compound; system; functional; remark; charge state with minimum formation energy at the GaN VBM [e]; equilibrium charge state with E_F at the conduction band edge of GaN [e]
oxygen vacancy (V_O) in the vicinity of the SiO₂/GaN(11̄00) interface; 4.3 Å into the amorphous SiO2 from interface 2, at a site bonded to 2 Si; TASK; "one site in one model; shallow levels aren't counted"; 2; 0.00